Computed values

Q: What does DD-PBE0 on HSE06 geometries give for N on O's site next to S on O's site in monoclinic HfO2 in P21/c (charge 0, spin 1/2, on the O site with 4 Hf at a mean 2.20 Å and the O site with 3 Hf at a mean 2.08 Å, about C1 symmetry) (remark: this charge is never the stable one)?
A: The net unpaired spin on all hafnium atoms combined is 0.05 electrons, the net unpaired spin on all nitrogen atoms combined is 0.44 electrons, the net unpaired spin on all oxygen atoms combined is 0.13 electrons and the net unpaired spin on all sulfur atoms combined is 0.38 electrons.